Calculations on N₂H₄* + Cl* → NH₂NH* + HCl* on Mo(110) (5.3 Cl/nm² precoverage) (1.12 nm² cell) with rev-vdW-DF2 (remark: this method missed its lab check on clean surfaces' barriers; the layer rearranges into a higher form than its reference, and a lower one may exist; the clean surface's value is doubtful) yield a ΔΔE_TS (covered − clean, each vs. gas phase) of 0.22 eV.

With LAK ΔSCF on r²SCAN geometries, we obtain for a Ga atom (neighbours O at 1.83, 1.85 and 1.90 Å; H at 1.58 Å; nearest metal Ga at 3.09 Å; 1.58 Å from the defect) at an O vacancy holding one H (charge +1; as H on metal; the missing O was bonded to 1 In and 3 Ga; nearest metals Ga at 2.0 Å, Ga at 2.3 Å, Ga at 2.4 Å, In at 2.5 Å and Ga at 3.7 Å) in amorphous InGaZnO₄ (remark: not checked against measurements; a learned potential made the glass; without the cell's charged background, about 0.2 eV higher per unit of positive charge) a Ga 2p XPS binding energy shift vs. the mean over Ga atoms in the defect-free film of -0.08 eV.

With RPBE//rev-vdW-DF2, we obtain for the elementary step CH₃CHCH₂* → CH₃CCH₂* + H* at the N/Ti-terminated (100) surface of TiN (remark: the reactant is unbound in this method, so this means little) an activation energy from the adsorbed reactant of 1.48 eV.

Calculations on tetragonal (P42/nmc) HfO2 with Si on 6.25% of the cation sites and uncompensated vacancies on 3.12% of the O sites (stress-free, one quasi-random Hf30Si2O62 cell) with r²SCAN+rVV10 (remark: not checked against measurements; the tetragonal cell is distorted, and is tetragonal only on average; the cell is held, and may deform if free) yield an average high-frequency dielectric constant ε∞ of 5.02.

With r²SCAN+rVV10, we obtain for N2H4 adsorbed on β-Si3N4(0001) with 6.0 OH and 6.0 NH per nm² (coverage 0.67 per nm², intact) (remark: the surface is metastable, as it has a lower form) a Q_Bader(adsorbate), net of 0.11 e and an adsorption-induced vacuum level shift of -1.07 eV.

With CCSD(T) with measured sublimation enthalpies and rev-vdW-DF2's formation energy of the solid, we obtain for the reaction 3 Ir(CH2CHCH2)3(g) + 10 SiH3Cl(g) → Ir3Si5(s) + 9 CH3CHCH2(g) + 5 SiCl2(g) + 21/2 H2(g) a ΔH_298K for the reaction of -4.25 eV.

With ωB97M(2)//PBE0-D3(BJ), we obtain for the gas-phase reaction Ag(iPr-fmd) → Ag + iPr-fmd (iPr-fmd: N,N'-diisopropylformamidinato) (remark: not checked against measurements) a bond dissociation enthalpy at 298 K of 212.4 kJ/mol.

With transition-state theory on PBE0-D3(BJ) on r²SCAN+rVV10 geometries, we obtain for one CO2 molecule in borophosphosilicate glass with three B and two P to 14 Si (modelled as Si28B6P4O75) (remark: not checked against measurements; the glass is a bond-switching model; uncertain by an order of magnitude or more; a real film may be far more permeable) a log10 of the permeation coefficient in mol/(m·s·Pa) (low-pressure limit, 200 °C, median of 5 cells) of -26.8, a log10 of the permeation coefficient in mol/(m·s·Pa) (low-pressure limit, 400 °C, median of 5 cells) of -23.5 and a log10 of the permeation coefficient in mol/(m·s·Pa) (low-pressure limit, 900 °C, median of 5 cells) of -20.0.